DFT results

r²SCAN ΔSCF run on Mo(110)/m-HfO2(010)/Mo(110) stack with 5.6 extra O atoms per nm², O atom (bonded to 2 Hf at 2.10 to 2.11 Å and 2 Mo at 2.12 to 2.18 Å; 2.6 Å from the defect's centre; 1.7 Å into the monoclinic HfO2(010) from the electrode's outer plane) at interstitial O (1.5 Å outside the electrode's outer plane) in a stack (remark: atoms' shifts narrowly missed their lab check; one small model of the interface; the shift's zero is unsure by a few tenths of an eV) finished: core-level O 1s binding-energy shift (relative to the mean line 3 to 5.5 Å from the metal in the monoclinic HfO2(010) without the defect) = -0.48 eV
r²SCAN ΔSCF run on amorphous oxide of In and Zn in the atomic ratio 5:1, O atom (of a hydroxyl; neighbours In at 2.22 Å (which has 5 O), In at 2.26 Å (5 O), In at 2.27 Å (6 O); H at 1.002 Å; 1.0 Å from the defect) at interstitial H (charge +1; as a hydroxyl; nearest metals In at 2.5 Å, In at 2.6 Å, In at 2.7 Å, In at 2.8 Å and Zn at 2.9 Å) (remark: a learned potential made the glass; without the cell's charged background, about 0.2 eV higher per unit of positive charge) finished: core-level O 1s binding-energy shift (relative to its element's mean in the defect-free film) = 1.34 eV
r²SCAN ΔSCF run on rhombohedral lanthanum aluminate [#167], Si–Mg complex (Si_Al–Mg_Al), charge 0, atom: O with 1 Si at 1.75 Å, 1 Mg at 2.06 Å and 4 La at 2.53 to 2.86 Å, 1.7 Å from the defect (remark: such values missed their lab check) finished: core-level O 1s binding-energy shift (relative to the perfect crystal) = 0.18 eV, initial-state part of the O 1s shift (relative to the perfect crystal) = 0.13 eV, final-state (screening) part of the O 1s shift (relative to the perfect crystal) = 0.05 eV
PBEsol ΔSCF on r²SCAN geometries run on β-gallium oxide, Te at the O position, charge +2, on the O site with 3 Ga at 1.84 to 1.94 Å, atom: O with 2 Ga at 1.93 to 2.08 Å and 1 Te at 2.04 Å, 2.0 Å from the defect (remark: such values missed their lab check) finished: core-level O 1s binding-energy shift (relative to the same site in the perfect crystal) = 1.45 eV, core-level O 1s binding-energy shift (relative to the mean over O's sites in the perfect crystal) = 1.23 eV
LAK ΔSCF on r²SCAN geometries run on amorphous In-Ga-Zn oxide (In:Ga:Zn = 2:3:1), O atom (neighbours Ga at 1.98 Å (which has 4 O), In at 2.16 Å (6 O), In at 2.33 Å (5 O), In at 2.56 Å (6 O); 2.78 Å from the defect) at interstitial H (charge -1; as H on metal; nearest metals Ga at 1.7 Å, In at 2.2 Å, Ga at 2.8 Å, Zn at 2.9 Å and In at 3.0 Å) (remark: not checked against measurements; a learned potential made the glass; usually not the lowest form at this charge; includes a lasting rearrangement of the glass; without the cell's charged background, about 0.2 eV higher per unit of positive charge) finished: core-level O 1s binding-energy shift (relative to its element's mean in the defect-free film) = -0.34 eV
LAK ΔSCF on r²SCAN geometries run on TaN(001)–amorphous Al2O3–TaN(001) junction, O atom (bonded to 3 Al at 1.74 to 1.90 Å; 3.6 Å into the amorphous Al2O3 from the electrode's outer plane) in a stack (remark: atoms' shifts narrowly missed their lab check; one small model of the interface; the stack has a lower, rebuilt form; the shift's zero is unsure by a few tenths of an eV) finished: core-level O 1s binding-energy shift (relative to the mean line 3 to 5.5 Å from the metal in the amorphous Al2O3) = -0.43 eV
r²SCAN ΔSCF run on amorphous oxide of In and Zn in the atomic ratio 1:1, O atom (of a hydroxyl; neighbours Zn at 2.01 Å (which has 3 O), In at 2.17 Å (5 O); H at 1.001 Å; 1.0 Å from the defect) at an O vacancy holding two H (charge +2; as one H on metal and a hydroxyl; the missing O was bonded to 3 In and 1 Zn; nearest metals Zn at 1.8 Å, In at 2.2 Å, In at 2.3 Å, In at 2.8 Å and In at 3.0 Å) (remark: a learned potential made the glass; without the cell's charged background, about 0.2 eV higher per unit of positive charge) finished: core-level O 1s binding-energy shift (relative to its element's mean in the defect-free film) = 1.39 eV
HSE06 ΔSCF on r²SCAN geometries run on amorphous phase of In-Ga-Zn-O with 3:2:1 cation stoichiometry, O atom (neighbours In at 2.06 Å (which has 5 O), In at 2.09 Å (5 O), In at 2.10 Å (6 O); 2.58 Å from the defect) at an O vacancy holding one H (charge -1; as H on metal; the missing O was bonded to 3 In; nearest metals In at 1.9 Å, In at 2.0 Å, In at 2.4 Å, In at 3.0 Å and Ga at 3.5 Å) (remark: not checked against measurements; a learned potential made the glass; metals trap two of the electrons, and in HSE06 such forms are almost never as stable as charge +1; without the cell's charged background, about 0.2 eV higher per unit of positive charge) finished: core-level O 1s binding-energy shift (relative to its element's mean in the defect-free film) = -0.78 eV
r²SCAN ΔSCF run on amorphous In-Ga-Zn oxide (In:Ga:Zn = 2:1:1), random atom, defect-free (remark: not checked against measurements; a learned potential made the glass) finished: core-level O 1s binding-energy shift (relative to its element's mean in the defect-free film, mean over 64 sites) = 0.00 eV, core-level O 1s binding-energy shift (relative to its element's mean in the defect-free film, lowest of 64 sites) = -0.74 eV, core-level O 1s binding-energy shift (relative to its element's mean in the defect-free film, highest of 64 sites) = 1.00 eV, scatter (1σ) of the core-level O 1s binding-energy shift (over 64 sites) = 0.37 eV
PBEsol ΔSCF on r²SCAN+rVV10 geometries run on hydroxylated hexagonal La2O3(0001) surface at a coverage of 10.0 OH nm⁻², surface O atom (bonded to 3 La, and to Si of the adsorbate; 0.1 Å below the adsorbate-free surface's top heavy atom) beside reacted SiMe3Cl (split into C3H9Si (on O) and Cl (on La)), areal coverage of 0.83 per square nanometer (remark: its lab check passed, but had no case like this; one of several forms of this termination; the surface is metastable, as it has a lower form; the substrate's O line converged slowly; other products may be lower; a little less sure, as it converged slowly) finished: core-level O 1s binding-energy shift (relative to the substrate's own line) = 1.52 eV
HSE06 ΔSCF run on bilayer of a-HfO2 on top of a-SiO2, O atom (bonded to 3 Hf at 1.92 to 2.13 Å; 3.9 Å from the defect's centre; 3.2 Å into the amorphous HfO2 from the other interface) at an O vacancy (charge +2; 5.5 Å into the amorphous HfO2 from the interface) in a stack (remark: atoms' shifts narrowly missed their lab check; one small model of the interface) finished: core-level O 1s binding-energy shift (relative to the mean line inside the amorphous HfO2 without the defect) = 0.35 eV
LAK ΔSCF on r²SCAN geometries run on amorphous InGaZnO4 (cooled at 270 K/ps), hydroxyl's O at interstitial H (charge -1; with two electrons trapped on metals) (remark: a learned potential made the glass; without the cell's charged background, about 0.2 eV higher per unit of positive charge; some sites may ionize in a larger cell; some sites aren't minima in HSE06; most sites include a lasting rearrangement of the glass; most sites are probably less stable than at charge +1) finished: core-level O 1s binding-energy shift (relative to its element's mean in the defect-free film, mean over 34 sites) = 1.28 eV, core-level O 1s binding-energy shift (relative to its element's mean in the defect-free film, lowest of 34 sites) = 0.09 eV, core-level O 1s binding-energy shift (relative to its element's mean in the defect-free film, highest of 34 sites) = 2.25 eV, core-level O 1s binding-energy shift (relative to its element's mean in the defect-free film, mean over the 6 sites where it's bonded to 2 In and 1 Zn) = 1.05 eV
HSE06 ΔSCF run on SiO2/Si(110), O atom (bonded to 2 Si at 1.61 to 1.63 Å with an angle of 150°; 2.5 Å from the defect's centre; 0.2 Å into the amorphous SiO2 from the interface) at interstitial H (charge +1; 1.3 Å into the Si from the interface) in a stack (remark: atoms' shifts narrowly missed their lab check; one small model of the interface) finished: core-level O 1s binding-energy shift (relative to the mean line inside the amorphous SiO2 without the defect) = -0.07 eV
r²SCAN ΔSCF on HSE06 geometries run on bilayer of a-Al2O3 on top of a-InGaZnO4, O atom (bonded to 1 Zn at 1.95 Å, 1 Ga at 1.97 Å and 1 In at 2.21 Å; 2.9 Å from the defect's centre; 5.4 Å into the amorphous InGaZnO4 from the interface) at interstitial O (charge -2; 6.4 Å into the amorphous InGaZnO4 from the interface) in a stack (remark: atoms' shifts narrowly missed their lab check; one small model of the interface; includes a wider rearrangement of the stack) finished: core-level O 1s binding-energy shift (relative to the mean line inside the amorphous InGaZnO4 without the defect) = -1.01 eV
r²SCAN ΔSCF run on amorphous phase of In-Ga-Zn-O with 1:1:4 cation stoichiometry, O atom (neighbours Zn at 1.96 Å (which has 4 O), Zn at 1.99 Å (3 O), In at 2.11 Å (5 O), In at 2.46 Å (6 O); 3.05 Å from the defect) at interstitial H (charge -1; as H on metal; nearest metals Zn at 1.6 Å, Zn at 1.7 Å, Ga at 3.0 Å, Ga at 3.1 Å and Zn at 3.6 Å) (remark: not checked against measurements; a learned potential made the glass; usually not the lowest form at this charge; without the cell's charged background, about 0.2 eV higher per unit of positive charge) finished: core-level O 1s binding-energy shift (relative to its element's mean in the defect-free film) = -0.27 eV
HSE06 ΔSCF on r²SCAN geometries run on monoclinic hafnium oxide, Y–C complex (Y_Hf–C_O), charge +3, on the O site with 3 Hf at 2.04 to 2.14 Å, atom: O with 1 C at 1.29 Å, 1 Hf at 2.16 Å and 1 Y at 2.35 Å, 1.3 Å from the defect (remark: such values missed their lab check) finished: core-level O 1s binding-energy shift (relative to the same site in the perfect crystal) = 3.59 eV, core-level O 1s binding-energy shift (relative to the mean over O's sites in the perfect crystal) = 3.33 eV
RPBE ΔSCF on r²SCAN+rVV10 geometries run on pristine molybdenum (110) substrate, O atom (bonded to H and P; one of 2 alike) of intact adsorbed BuPO3H2, areal coverage of 0.65 per square nanometer (remark: not checked against measurements) finished: core-level O 1s binding-energy shift (relative to O bonded to H and P in gaseous BuPO3H2, after adding the adsorbate-free surface's work function) = -1.69 eV
r²SCAN ΔSCF run on amorphous oxide of In and Zn in the atomic ratio 1:2, O atom (of those within 4 Å) whose 1s level changes most at an O vacancy holding one H (charge -1; with two electrons trapped on metals) (remark: not checked against measurements; a learned potential made the glass; without the cell's charged background, about 0.2 eV higher per unit of positive charge; most sites may ionize in a larger cell; some sites include a lasting rearrangement of the glass; most sites are probably less stable than at charge +1) finished: core-level O 1s binding-energy shift (relative to its element's mean in the defect-free film, mean over the 3 sites where it's bonded to 4 Zn) = -0.11 eV
LAK ΔSCF on r²SCAN geometries run on amorphous phase of In-Ga-Zn-O with 1:3:6 cation stoichiometry, O atom (neighbours Ga at 1.95 Å (which has 5 O), In at 2.10 Å (5 O), Zn at 2.13 Å (4 O), Zn at 2.13 Å (4 O); 3.1 Å from the defect) at an O vacancy holding one H (charge +1; as H on metal; the missing O was bonded to 3 In and 1 Zn; nearest metals In at 2.2 Å, In at 2.5 Å, Zn at 2.5 Å, In at 2.5 Å and In at 3.0 Å) (remark: not checked against measurements; a learned potential made the glass; without the cell's charged background, about 0.2 eV higher per unit of positive charge) finished: core-level O 1s binding-energy shift (relative to its element's mean in the defect-free film) = 0.27 eV
HSE06 ΔSCF on r²SCAN geometries run on amorphous oxide of Ga and Zn in the atomic ratio 1:1, O atom (of a hydroxyl; neighbours Zn at 1.99 Å (which has 4 O), Zn at 2.01 Å (4 O), Zn at 2.18 Å (3 O); H at 0.992 Å; 0.99 Å from the defect) at interstitial H (charge -1; as a hydroxyl; nearest metals Zn at 2.3 Å, Zn at 2.5 Å, Zn at 2.6 Å, Zn at 2.6 Å and Ga at 2.8 Å) (remark: a learned potential made the glass; metals trap two of the electrons; without the cell's charged background, about 0.2 eV higher per unit of positive charge) finished: core-level O 1s binding-energy shift (relative to its element's mean in the defect-free film) = 0.24 eV
PBEsol ΔSCF on r²SCAN+rVV10 geometries run on pristine cobalt (0001) substrate, O atom (bonded to H, and to 3 Co of the surface) of intact adsorbed OH, areal coverage of 1.19 per square nanometer (remark: not checked against measurements) finished: core-level O 1s binding-energy shift (relative to O bonded to 2 H in gaseous H2O, after adding the adsorbate-free surface's work function) = -2.98 eV
r²SCAN ΔSCF on HSE06 geometries run on bilayer of a-ZrO2 on top of a-Al2O3, O atom (bonded to 3 Al at 1.73 to 1.88 Å; 1.8 Å from the defect's centre; 4.8 Å into the amorphous Al2O3 from the interface) at an O vacancy (charge +2; 4.2 Å into the amorphous Al2O3 from the interface) in a stack (remark: atoms' shifts narrowly missed their lab check; one small model of the interface; includes a wider rearrangement of the stack) finished: core-level O 1s binding-energy shift (relative to the same atom without the defect) = 0.37 eV
LAK ΔSCF on r²SCAN geometries run on Pt(111)-electrode/monoclinic HfO2(010)/Pt(111)-electrode structure, O atom (bonded to 4 Hf at 2.09 to 2.69 Å; 2.5 Å from the defect's centre; 4.3 Å into the monoclinic HfO2(010) from the electrode's outer plane) at interstitial F (1.9 Å into the monoclinic HfO2(010) from the electrode's outer plane) in a stack (remark: atoms' shifts narrowly missed their lab check; one small model of the interface; the shift's zero is unsure by a few tenths of an eV) finished: core-level O 1s binding-energy shift (relative to the mean line 3 to 5.5 Å from the metal in the monoclinic HfO2(010) without the defect) = -0.05 eV
r²SCAN ΔSCF on r²SCAN+rVV10 geometries run on bare, unpassivated (110) GaAs, O atom (bonded to O, and to As of the surface) of intact adsorbed O3, areal coverage of 0.74 per square nanometer (remark: not checked against measurements; at best metastable, as a reacted form is lower; a bond of the surface opens; less sure, as electrons probably drifted into a level that the hole pulls down) finished: core-level O 1s binding-energy shift (relative to O bonded to O in gaseous O3) = -4.67 eV, final-state (screening) part of the O 1s shift (relative to O bonded to O in gaseous O3) = -3.58 eV